DFT results

Compound & Space group & System & Functional & Calculated band gap [eV] \\
\hline
In$_{4}$HgSeTe$_{2}$ & P2/m & under 2 GPa & HSEsol & 0.00 \\
RbGaGe & P6$_{3}$/mmc & in the KGaGe lattice & HSE & 0.65 \\
YSc4InN6 & P-3m1 & - & r²SCAN & 0.75 \\
MgS & P6$_{3}$mc & - & GW (G0W0 from HSE06) & 5.57 \\